PBEsol gives cubic IrRb2F6 (Fm-3m, No. 225) (remark: doubtful: the average over energy may be far from the value at the Fermi level itself, and can even change the other way) a density of states within about 0.4 eV of the Fermi energy of 0.557 states/eV per atom and an electron spin polarization in an energy window around E_F of -65.87 %.
r2SCAN predicts that a boron atom occupying a phosphorus lattice site (next to 2 Sc and 4 Zr) in tetragonal ZrScP2 (P4/mmm, No. 123) (1 in 16) has a density of states within about 0.4 eV of the Fermi energy of 0.287 states/eV per atom.
PBEsol predicts that a cobalt atom occupying a manganese lattice site in tetragonal Al4Pd3Mn (P4/mmm, No. 123) (1 in 4) has a density of states within about 0.4 eV of the Fermi energy of 0.440 states/eV per atom, an electron spin polarization in an energy window around E_F of -19.86 %, a total magnetization of the cell of 2.877 μB and a maximum site-projected spin moment of 1.721 μB.
LDA predicts that a cadmium atom occupying a silicon lattice site in C40 TiSi2 (16.7% Cd) has a density of states within about 0.4 eV of the Fermi energy of 0.675 states/eV per atom.
PBEsol predicts that monoclinic SnCoHf2 (P21/m, No. 11) has a density of states within about 0.4 eV of the Fermi energy of 0.788 states/eV per atom.
HSE06 gives tetragonal NiYB4 (I4/mmm, No. 139) a density of states within about 0.4 eV of the Fermi energy of 0.210 states/eV per atom.
HSE06 gives a palladium atom occupying an aluminum lattice site in Al2Ti5C3 MAX phase (1 in 8) a density of states within about 0.4 eV of the Fermi energy of 0.321 states/eV per atom.
r2SCAN gives Mn2MoWPt2Ni2 (Fmmm) (remark: doubtful) a density of states within about 0.4 eV of the Fermi energy of 0.688 states/eV per atom, an electron spin polarization in an energy window around E_F of -11.43 % and a maximum site-projected spin moment of 2.720 μB.
LDA predicts that a tantalum atom occupying a niobium lattice site in rhombohedral Mo7Nb (R-3m, No. 166) (1 in 4) has a density of states within about 0.4 eV of the Fermi energy of 0.568 states/eV per atom.
optB86b-vdW predicts that hexagonal Y5Ge3O (P63/mcm, No. 193) has a density of states within about 0.4 eV of the Fermi energy of 0.415 states/eV per atom.
HSE12s predicts that Nb substituting for Zr in Zr2Pd9Ge (P4/mmm) (1 in 4) (remark: doubtful: the average over energy may be far from the value at the Fermi level itself, and can even change the other way) has a density of states within about 0.4 eV of the Fermi energy of 0.297 states/eV per atom.
LDA gives Sc3Co2Zn3 (P-62m) a density of states within about 0.4 eV of the Fermi energy of 0.808 states/eV per atom.